When the recoil ejection of H from the surface of H/Mo(110) at a coverage of 10.7 atoms/nm² (kick along the outward normal to the H atom, which has 3 H-Mo bonds to the surface and is outermost, 0.84 nm² cell at 0 K, one trajectory after a recoil of 3.305 eV) is calculated with r²SCAN molecular dynamics, the sphere-integrated magnetic moment on the H after 2.2 fs is 0.00 μ_B, the sphere-integrated magnetic moment on the H after 4.75 fs is 0.00 μ_B, the sphere-integrated magnetic moment on the H after 7.53 fs is 0.00 μ_B, the sphere-integrated magnetic moment on the H after 12.43 fs is 0.31 μ_B and the sphere-integrated magnetic moment on the H after 19.59 fs is 0.36 μ_B.